Crystal & Space group & Functional & Remark & Mixing enthalpy with respect to R3 In2CrAlO6 and R3 Ga2CrAlO6 [meV atom⁻¹] \\
\hline
InGaCrAlO6 & R3 & hybrid DFT (HSE06) & doubtful: it includes the strain energy of another functional's geometry & 16.91 \\